trigonal Ca2GeSbBr5 [P3m1, trigonal] by r2SCAN+rVV10 → enthalpy of formation -1.59 eV per atom